Calculated properties

r2SCAN meta-GGA predicts that AuCoO2 (space group P6_3/mmc) (-1.5% uniaxial deformation along [0001]) has a strain energy E_s of 2.953 meV per atom and a uniaxial stress (tension positive) of -5.802 GPa. PET-OMat-S (machine-learned potential) gives MoCr3Al2C2 (space group P3m1) (+0.5% (10-10) biaxial strain) a strain energy E_s of 0.635 meV per atom and an average in-plane normal stress (+ tensile, − compressive) of 1.758 GPa. SevenNet-0 (machine-learned potential) gives rocksalt NiO (+1.6% (001) biaxial strain) (remark: not the ground state) a strain energy E_s of 4.044 meV per atom and an average in-plane normal stress (+ tensile, − compressive) of 4.304 GPa. SevenNet-0 (machine-learned potential) predicts that Cr2B (space group I4/mcm) (-1% uniaxial deformation along [001]) has a strain energy E_s of 0.713 meV per atom and a uniaxial stress (tension positive) of -2.497 GPa.